First-principles data

When the (11-20) surface plane of CuNi2Co (space group R-3m) (slab thickness = 7.4 Å) is calculated with DFT-PBEsol, the work function Φ is 4.49 eV. We ran HISS on a (11-20) film of LaTaSi3 (about 9 Å thick (on the ordered crystal's own axes), with Ga for the outermost Si) and found that its work function Φ is 4.38 eV. When the (0 0 1) surface plane of Pt6Co5Mo (space group Immm) (slab thickness = 5.7 Å) is calculated with DFT-r2SCAN (remark: doubtful), the work function Φ is 4.90 eV. We ran DFT-r2SCAN on the (10-10) surface plane of Pt2Ca (space group P63/mmc) (slab thickness = 4.6 Å) and found that its work function Φ is 3.29 eV. When the (1 0 0) surface plane of CoFe3 (space group P4/nmm) (slab thickness = 8.4 Å) is calculated with DFT-r2SCAN, the work function Φ is 3.79 eV. We ran PBEsol+SOC on the (1 0 0) surface plane of NiTbSb2 (space group P4/nmm) (slab thickness = 4.3 Å) and found that its work function Φ is 4.07 eV. We ran DFT-HSE06 on a (100)-cut slab of SnInAu2 (approximately 8 Å in thickness, {11-20}-oriented in the parent hexagonal frame, bismuth in place of the outermost indium) and found that its work function Φ is 4.43 eV. We ran DFT-PBEsol on the (10-10) surface plane of Sn3Ni (space group P63/m) (slab thickness = 12.2 Å) and found that its work function Φ is 4.24 eV. Experimentally, VO2 (P21/c) has a work function of 4.81 eV. We ran DFT-PBEsol on the (1 0 0) surface plane of paramontroseite vanadium dioxide (slab thickness = 4.6 Å) and found that its work function Φ is 5.45 eV. When a (010)-cut slab of Cu5Pd6Ta (t_film ≈ 12 Å, surface ∥ parent {110}_tet, Ni replacing the outermost Cu) is calculated with DFT-HSE06 (remark: doubtful), the work function Φ is 4.44 eV. When the (100) surface of La3Pd (space group Pnma) (3.6 Å film) is calculated with DFT-PBEsol, the work function Φ is 3.02 eV. We ran LAK on a Bi_Pt center (site 4 of 4) in a sheet of ordered PtS0.75Se1.25 (Bi doping level: 25%) (remark: doubtful) and found that its work function Φ is 5.29 eV. When the (10-11) surface plane of In4Rh2Ir (space group R-3m) (slab thickness = 7.7 Å) is calculated with optB88-vdW, the work function Φ is 4.09 eV. When the (1 0 1) surface plane of AlCr5 (space group P4/mmm) (slab thickness = 5.5 Å) is calculated with DFT-PBEsol (remark: doubtful), the work function Φ is 3.99 eV. When the (010) surface of YScGe2 (space group Pmc21) (11.1 Å film) is calculated with DFT-r2SCAN, the work function Φ is 3.49 eV. When the (1 0 1) surface plane of BiCu2Sc2 (space group P4/mbm) (slab thickness = 6.7 Å) is calculated with r²SCAN+SOC, the work function Φ is 3.11 eV. When the (0 1 0) surface plane of Nb3HfCN2 (space group Imm2) (slab thickness = 11.1 Å) is calculated with DFT (LDA), the work function Φ is 3.32 eV. When the (1 1 0) surface plane of AlMg2Ca3 (space group P4/mmm) (slab thickness = 10.8 Å) is calculated with mTASK, the work function Φ is 2.54 eV. When the (110) surface of Sr3Cu2In4 (space group C2/m) (17.2 Å film) is calculated with DFT-r2SCAN (remark: doubtful: the cells may differ in a second way, such as a distortion that only some of them made, so their differences needn't come from the stated change), the work function Φ is 3.19 eV. When the (001) surface of CoNi2 (space group Immm) (7.3 Å film) is calculated with DFT-HSE06 (remark: doubtful: the cells may be in different spin or electronic states, so their differences needn't come from the stated change), the work function Φ is 4.09 eV. When the (1 0 1) surface plane of Pd4RhSc5 (space group P4/mmm) (slab thickness = 12.8 Å) is calculated with DFT-r2SCAN, the work function Φ is 3.55 eV. When the (110) surface of ZrTiPd2 (space group P4/mmm) (10.8 Å film) is calculated with DFT-r2SCAN, the work function Φ is 3.85 eV. We ran vdW-DF on the (010) surface of VInF3 (space group C2/m) (8.0 Å film) and found that its work function Φ is 3.74 eV. When the (1 0 1) surface plane of CuTiHf (space group P4/mmm) (slab thickness = 11.7 Å) is calculated with HISS, the work function Φ is 3.19 eV.